Calculations on Ga$_{2}$Sr (space group No. 191) with r²SCAN yield a theoretical bandgap of 0.00 eV.